Computed values

Task: estimate the r2SCAN+rVV10 result for Ba2CaCu2Tl2O8 [I4/mmm] (at 4 GPa).
Answer: density of states within about 0.4 eV of the Fermi energy 0.142 states/eV per atom

Task: estimate the r2SCAN+D3(BJ)-ATM result for ordered Hf0.25Zr0.75Si2 [Cm] (Imm2 order).
Answer: density of states within about 0.4 eV of the Fermi energy 0.252 states/eV per atom

Task: estimate the r²SCAN result for Y2Ag2MgGa2 intermetallic [P-1] (P-1 order).
Answer: density of states within about 0.4 eV of the Fermi energy 0.508 states/eV per atom and energy difference ΔE with respect to the C2/m ordered configuration 35.13 meV atom⁻¹

Q: What does HSE give for Ru2BC3 [Fmm2]?
A: The density of states within about 0.4 eV of the Fermi energy is 0.393 states/eV per atom, the modulus of rigidity (Hill average) is 156.7 GPa, the Young's modulus (Voigt–Reuss–Hill average) is 396.6 GPa, the Voigt-Reuss-Hill Poisson ratio ν_VRH is 0.266, the polycrystalline longitudinal elastic wave velocity vl is 7.861 km s⁻¹ and the shear sound speed (polycrystalline) is 4.440 km s⁻¹.

Q: What does r²SCAN give for the barium hafnium zirconium phosphide Ba3HfZr2P6 [C2/m]?
A: The density of states within about 0.4 eV of the Fermi energy is 0.158 states/eV per atom, the modulus of rigidity (Hill average) is 47.56 GPa, the Young's modulus (Voigt–Reuss–Hill average) is 118.0 GPa, the Voigt-Reuss-Hill Poisson ratio ν_VRH is 0.240, the polycrystalline longitudinal elastic wave velocity vl is 5.104 km s⁻¹ and the shear sound speed (polycrystalline) is 2.985 km s⁻¹.

Q: What does LDA give for Fe2IrZn [Cmmm] (spins 120° spiral)?
A: The density of states within about 0.4 eV of the Fermi energy is 1.160 states/eV per atom, the largest atomic spin magnetic moment is 1.976 μB and the total energy with respect to the ferromagnetically initialised state is 54.46 meV per Fe atom.

Q: What does HSE give for the zirconium vanadium tungsten nitride ZrV2WN2 [P21/m]?
A: The density of states within about 0.4 eV of the Fermi energy is 0.346 states/eV per atom.

Task: estimate the GGA-PBEsol result for the barium bismuth sulfide Ba6Bi3S2 [I4/mmm].
Answer: density of states within about 0.4 eV of the Fermi energy 0.442 states/eV per atom, elastic stiffness constant C11 53.04 GPa, elastic stiffness constant C12 16.62 GPa, elastic stiffness constant C13 18.99 GPa, elastic stiffness constant C33 39.72 GPa and elastic stiffness constant C44 -6.37 GPa

Q: What does HSE give for Al6N3PAs2 [P3m1]?
A: The density of states within about 0.4 eV of the Fermi energy is 0.037 states/eV per atom.

Q: What does r²SCAN give for Ca3La6BC2Ga3 [C2/m]?
A: The density of states within about 0.4 eV of the Fermi energy is 0.886 states/eV per atom.

Q: What does BEEF-vdW give for the platinum nickel germanide Pt2Ni9Ge [P4/mmm]?
A: The density of states within about 0.4 eV of the Fermi energy is 1.339 states/eV per atom, the spin polarisation in the vicinity of the Fermi level is -37.56 % and the largest atomic spin magnetic moment is 0.672 μB.

Q: What does LDA give for MnFePdNi intermetallic [Pmmm]?
A: The density of states within about 0.4 eV of the Fermi energy is 0.964 states/eV per atom and the largest atomic spin magnetic moment is 2.987 μB.

Task: estimate the WC result for NbGeC2 [P3m1].
Answer: density of states within about 0.4 eV of the Fermi energy 0.335 states/eV per atom

Task: estimate the GGA-PBEsol result for TiCoSi [Pnma] (at 8 GPa).
Answer: density of states within about 0.4 eV of the Fermi energy 0.746 states/eV per atom

Task: estimate the GGA-PBEsol result for the tin platinum telluride SnPt3Te8 [P2/m] (remark: doubtful: it relaxed to a cell whose proportions differ from the given one's by over 8%).
Answer: density of states within about 0.4 eV of the Fermi energy 0.387 states/eV per atom

Q: What does GFN1-xTB (tight binding) give for ordered Ge2.5Si2.5C [Cm] (+2.4% uniaxial strain along [010])?
A: The density of states within about 0.4 eV of the Fermi energy is 0.151 states/eV per atom.

Q: What does GGA-PBEsol give for the copper gallium telluride CuGa2Te4 [Fmm2]?
A: The density of states within about 0.4 eV of the Fermi energy is 0.426 states/eV per atom.

Q: What does GGA-PBEsol give for Ti3CrCN [Amm2] (spins parallel)?
A: The density of states within about 0.4 eV of the Fermi energy is 0.598 states/eV per atom, the spin polarisation in the vicinity of the Fermi level is -1.65 % and the largest atomic spin magnetic moment is 0.382 μB.

Q: What does LDA give for ordered ReS0.5Te0.75Se0.75 [Pm]?
A: The density of states within about 0.4 eV of the Fermi energy is 0.327 states/eV per atom.

Task: estimate the GGA-PBEsol result for MgZr2Pt9 intermetallic [P4/mmm] (-1% biaxial strain in the (110) plane).
Answer: density of states within about 0.4 eV of the Fermi energy 0.508 states/eV per atom, strain energy 4.024 meV atom⁻¹ and ⟨σ∥⟩ (tension positive) -4.226 GPa

Q: What does LDA give for CrAl2 [Pnma] (spins ferromagnetic)?
A: The density of states within about 0.4 eV of the Fermi energy is 0.645 states/eV per atom, the spin polarisation in the vicinity of the Fermi level is 0.55 % and the largest atomic spin magnetic moment is 1.429 μB.

Task: estimate the GGA-PBEsol result for Zr8Fe3Pt intermetallic [C222] (+3.6% shear strain between [001] and [010]).
Answer: density of states within about 0.4 eV of the Fermi energy 1.139 states/eV per atom, strain energy 1.007 meV atom⁻¹ and shear stress 0.471 GPa

Task: estimate the LDA result for the tantalum tungsten selenide TaW3Se8 [P-6m2].
Answer: density of states within about 0.4 eV of the Fermi energy 0.214 states/eV per atom

Task: estimate the LDA result for NbSn4S8Se2 [P3m1].
Answer: density of states within about 0.4 eV of the Fermi energy 0.181 states/eV per atom